When polar orthorhombic (Pca21) Hf0.5Zr0.5O2 with Ti on 6.25% of the cation sites (clamped to the polar phase's (111) plane at 0% biaxial strain, in its own lowest orientation, one quasi-random Hf15Zr15Ti2O64 cell) is calculated with r2SCAN+rVV10 (remark: not checked against measurements), the shortest edge of the pseudocubic cell is 5.018 Å, the middle edge of the pseudocubic cell is 5.047 Å and the longest edge of the pseudocubic cell is 5.244 Å. When tetragonal (P42/nmc) HfO<sub>2</sub> doped with 6.25 at.% Si (cation basis) (clamped to the polar phase's (001) plane at -1% biaxial strain, in its own lowest orientation, one quasi-random Hf30Si2O64 cell) is calculated with r2SCAN (remark: not checked against measurements; the tetragonal cell is distorted, and is tetragonal only on average), the shortest edge of the pseudocubic cell is 4.947 Å, the middle edge of the pseudocubic cell is 5.080 Å and the longest edge of the pseudocubic cell is 5.245 Å. We ran r2SCAN+rVV10 on Al-doped antipolar orthorhombic Pbca Hf<sub>0.5</sub>Zr<sub>0.5</sub>O<sub>2</sub> with 18.8% Al on the cation sites and 4.69% charge-compensating O vacancies on the O sites (stress-free, one quasi-random Hf13Zr13Al6O61 cell) (remark: not checked against measurements) and found that its shortest edge of the pseudocubic cell is 4.994 Å, its middle edge of the pseudocubic cell is 5.016 Å and its longest edge of the pseudocubic cell is 5.147 Å. We ran LDA on Sr-doped m-HfO<sub>2</sub> (P21/c), 3.12 cat% Sr, with 1.56% compensating O vacancies (stress-free, one quasi-random Hf31SrO63 cell) (remark: not checked against measurements) and found that its shortest edge of the pseudocubic cell is 5.060 Å, its middle edge of the pseudocubic cell is 5.155 Å and its longest edge of the pseudocubic cell is 5.227 Å.